According to r2SCAN, a Co substitutional on Mn (CoMn) in ZrTi<sub>3</sub>Mn<sub>2</sub> in P4/mmm, #123 (doped with 12.5% cobalt) has a density of states within about 0.4 eV of the Fermi energy of 0.942 states/eV per atom.

At the r2SCAN level, a Mo substitutional on Ti (MoTi) in TiRu<sub>2</sub>NiAl<sub>2</sub> in P4mm, #99 (1 in every 4 substituted) shows a density of states within about 0.4 eV of the Fermi energy of 0.514 states/eV per atom.

According to r2SCAN, a Ge substitutional on Cr (GeCr) in cubic chromium nitride (1 in every 16 substituted) (remark: not the ground state) has a density of states within about 0.4 eV of the Fermi energy of 0.169 states/eV per atom, a spin polarisation in the vicinity of the Fermi level of 32.34 %, a total magnetic moment per cell of 44.41 μB and a max. atomic spin moment m<sub>s</sub> of 2.670 μB.

At the PBEsol level, a Ga substitutional on Au (GaAu) in Sr<sub>3</sub>Au<sub>2</sub> in R-3, #148 (1 in every 12 substituted) shows a density of states within about 0.4 eV of the Fermi energy of 0.726 states/eV per atom.